Simulation summary

RhLa4PSe2 (P2/m, #10) | r2SCAN+rVV10 | ω_p 2.21 eV | v_F,rms 2.44 ×10⁵ m/s | resistivity–mean free path product (ρλ) 26.8 ×10⁻¹⁶ Ω m² | minimum plasma frequency 1.41 eV | ω_p,max 2.86 eV | ρλ along the most favorable axis 16.6 ×10⁻¹⁶ Ω m²
GaAuPd2 (Fmmm, #69) | r²SCAN | CIELAB lightness L* 83 | colour parameter a* 0.00 | yellowness (b*) 4 | CIELAB chroma C* 4
AgBa2As3 (Fmmm, #69) | r2SCAN+rVV10 | ω_p 2.39 eV | v_F,rms 4.68 ×10⁵ m/s | resistivity–mean free path product (ρλ) 42.9 ×10⁻¹⁶ Ω m² | minimum plasma frequency 1.24 eV | ω_p,max 3.07 eV | ρλ along the most favorable axis 28.2 ×10⁻¹⁶ Ω m²
Ca6CuZn (I4/mmm) | r²SCAN | main component V_zz of the EFG tensor at Cu 0.64 ×10²¹ V/m² | asymmetry parameter η of the Cu EFG tensor 0.00 | Cu quadrupolar coupling constant C_Q (absolute value) 3.43 MHz | max. NQR freq. (Cu) 1.71 MHz | main component V_zz of the EFG tensor at Zn -0.18 ×10²¹ V/m² | asymmetry parameter η of the Zn EFG tensor 0.00
Bi4O4ICl3 (P4mm) | r2SCAN+rVV10 | average Bi Bader charge 1.90 e | average O Bader charge -1.24 e | average I Bader charge -0.52 e | average Cl Bader charge -0.71 e
Zn8Mg3Ca3 (Immm, #71) | r²SCAN | reflectivity for light of wavelength 450 nm 67 % | reflectivity for light of wavelength 550 nm 73 % | reflectivity for light of wavelength 633 nm 77 % | reflectivity for light of wavelength 650 nm 77 %
SrSiB2O6 (R-3, #148) | r²SCAN | average QTAIM atomic volume of Sr 16.4 Å³ | average QTAIM atomic volume of Si 2.5 Å³ | average QTAIM atomic volume of B 1.5 Å³ | average QTAIM atomic volume of O 13.3 Å³
Ga3Cu2Sc (Immm, #71) | r²SCAN | 3d-projected local density of states at the Fermi level per eV per scandium atom 0.73 | 3d-projected local density of states at the Fermi level per eV per copper atom 0.085 | 4s-projected local density of states at the Fermi level per eV per gallium atom 0.036 | 4p-projected local density of states at the Fermi level per eV per gallium atom 0.25
VOHCl (R3m, #160) | r2SCAN+U+rVV10 | O quadrupolar coupling constant C_Q (absolute value) 6.62 MHz | max. NQR freq. (O) 1.99 MHz | main component V_zz of the EFG tensor at H 4.27 ×10²¹ V/m² | asymmetry parameter η of the H EFG tensor 0.00 | H quadrupolar coupling constant C_Q (absolute value) 0.295 MHz | max. NQR freq. (H) 0.221 MHz
K3CrP2O8 (C2/m, #12) | r2SCAN+U | effective mass of electrons along the crystallographic b axis 39 m_0
α-ThSi2-type LaGe2 | r²SCAN | ω_p 4.22 eV | v_F,rms 6.57 ×10⁵ m/s | resistivity–mean free path product (ρλ) 19.0 ×10⁻¹⁶ Ω m² | minimum plasma frequency 3.95 eV | ω_p,max 4.72 eV | ρλ along the most favorable axis 16.3 ×10⁻¹⁶ Ω m²
Cs3MgBr5 (I4/mcm) | r2SCAN+rVV10 | conduction-band effective mass 0.36 m_0
PuCe2N2Te2 (C2/m, #12) | r²SCAN | heat of formation -1.74 eV atom⁻¹
Mn2NaRb3Br8 (P-3m1, #164) | r2SCAN+U+rVV10 | maximum integrated spin magnetization within an atomic sphere 4.37 Bohr magnetons
Au3AgLa2 (Fmmm, #69) | r²SCAN | ratio of absorption cross-section to particle volume for a small sphere suspended in water at wavelengths of 400 to 700 nm 35 μm²/μm³ | ratio of absorption cross-section to particle volume for a small sphere suspended in water at wavelengths of 700 to 1350 nm 4.4 μm²/μm³
Al4AgCu3Y2 (P-4m2, #115) | r²SCAN | Al 3p orbital occupancy per atom 2.5 | centroid of the occupied Al 3p PDOS (E_F = 0) -2.74 eV